Simulation summary

At the HSE06 level, AlGeTe3 (space group C2/m) shows a theoretical band-gap energy of 1.69 eV.